Calculated properties

Calculations on an In₂S₃ monolayer in the α-In₂Se₃ structural family (biaxial strain ε = -2%, uniform polarization switching, fixed cell) with r2SCAN (remark: not checked against measurements) yield a switching barrier of 22.97 meV per 5-atom cell.